Calculated properties

hexagonal Co (P6_3/mmc), freestanding (0001) thin film (t = 0.2 nm), 1 atom thick, at 300 K, current in the [11-20] direction
functional: RPBE on rescaled PBEsol geometries
remark: not checked against measurements
ballistic-limit G/W (chemical potential shift Δμ = -0.2 eV): 7.28 G₀/nm
ballistic-limit G/W (chemical potential shift Δμ = -0.1 eV): 7.49 G₀/nm
ballistic-limit G/W (chemical potential shift Δμ = +0.1 eV): 8.25 G₀/nm
ballistic-limit G/W (chemical potential shift Δμ = +0.2 eV): 8.23 G₀/nm

tetragonal WSi2 (I4/mmm), freestanding (110) thin film (t = 1.14 nm), 5-monolayer film, J ∥ [1-1-1], 300 K
functional: PBEsol on rescaled r2SCAN geometries
remark: not checked against measurements
ballistic conductance per unit width: 6.59 G₀/nm
G_ballistic/A: 0.450 ×10¹⁵ S/m²
Sharvin conductance per unit area relative to the bulk value: 2.68
conductivity relative to bulk at the same constant relaxation time: 1.41

Al (Fm-3m), free-standing 1.84 nm thick (111) film, 8 atomic layers, 300 K, current along [1-21]
functional: PBEsol on rescaled r2SCAN geometries
remark: not checked against measurements
ballistic conductance per unit width: 30.2 G₀/nm
G_ballistic/A: 1.26 ×10¹⁵ S/m²
Sharvin conductance per unit area relative to the bulk value: 0.842
conductivity relative to bulk at the same constant relaxation time: 0.692

cubic CoSi2 (Fm-3m), freestanding (111) thin film (t = 0.31 nm), slab of 3 atomic planes cleaved to leave Si 0.77 Å above the underlying Co plane on each face, conduction along [10-1] at 300 K
functional: DFT-r2SCAN
remark: not checked against measurements
ballistic-limit G/W (chemical potential shift Δμ = -0.2 eV): 4.93 G₀/nm
ballistic-limit G/W (chemical potential shift Δμ = -0.1 eV): 4.64 G₀/nm
ballistic-limit G/W (chemical potential shift Δμ = +0.1 eV): 4.12 G₀/nm
ballistic-limit G/W (chemical potential shift Δμ = +0.2 eV): 3.87 G₀/nm

NiSi (Pnma), free-standing 1.84 nm thick (010) film, 11 atomic layers, with 3.5 H atoms/nm² adsorbed in an ordered layer on the top face, 300 K, current along [100]
functional: PBEsol on rescaled r2SCAN geometries
remark: not checked against measurements
ballistic-limit G/W (chemical potential shift Δμ = -0.2 eV): 10.9 G₀/nm
ballistic-limit G/W (chemical potential shift Δμ = -0.1 eV): 11.5 G₀/nm
ballistic-limit G/W (chemical potential shift Δμ = +0.1 eV): 12.3 G₀/nm
ballistic-limit G/W (chemical potential shift Δμ = +0.2 eV): 12.3 G₀/nm

cubic Cu (Fm-3m), freestanding (110) thin film (t = 2.28 nm), 18-monolayer film, J ∥ [1-10], 300 K
functional: RPBE on rescaled r2SCAN geometries
remark: not checked against measurements
ballistic-limit G/W (chemical potential shift Δμ = -0.2 eV): 33.5 G₀/nm
ballistic-limit G/W (chemical potential shift Δμ = -0.1 eV): 33.6 G₀/nm
ballistic-limit G/W (chemical potential shift Δμ = +0.1 eV): 33.4 G₀/nm
ballistic-limit G/W (chemical potential shift Δμ = +0.2 eV): 33.4 G₀/nm

cubic Ir (Fm-3m), freestanding (111) thin film (t = 0.67 nm), 3-monolayer film, J ∥ [10-1], 300 K
functional: PBEsol on rescaled r2SCAN geometries
remark: not checked against measurements
ballistic conductance per unit width: 18.3 G₀/nm
G_ballistic/A: 2.13 ×10¹⁵ S/m²
Sharvin conductance per unit area relative to the bulk value: 1.04
conductivity relative to bulk at the same constant relaxation time: 0.806

WC (P-6m2), free-standing 1.26 nm thick (10-10) film, 10 atomic layers, unlike faces with the top one C-terminated, 300 K, current along [0001]
functional: DFT-r2SCAN
remark: not checked against measurements; magnetic here, unlike the bulk, perhaps spuriously; functionals differ widely on its moments; another spin state competes
ballistic-limit G/W (chemical potential shift Δμ = -0.2 eV): 9.35 G₀/nm
ballistic-limit G/W (chemical potential shift Δμ = -0.1 eV): 9.33 G₀/nm
ballistic-limit G/W (chemical potential shift Δμ = +0.1 eV): 9.52 G₀/nm
ballistic-limit G/W (chemical potential shift Δμ = +0.2 eV): 9.29 G₀/nm